Calculated properties

When the recoil ejection of Cl from the surface of initially bare monoclinic HfO2(-111), then modified (O replaced by 2 Cl: 0.8 per nm²) (1.31 nm² slab at 0 K, Cl launched at 6.731 eV along the outward normal from 0.20 Å below the top atom, 2 bonds to substrate Hf, single run) is calculated with r2SCAN molecular dynamics (remark: the fragment may still share charge with the slab where its flight was stopped), the pull-back force on Cl at 8.86 fs is 1.98 eV/Å, the pull-back force on Cl at 18.65 fs is 2.07 eV/Å, the pull-back force on Cl at 27.64 fs is 1.72 eV/Å, the pull-back force on Cl at 39.58 fs is 1.29 eV/Å, the pull-back force on Cl at 52.81 fs is 0.97 eV/Å and the pull-back force on Cl at 64.81 fs is 0.72 eV/Å.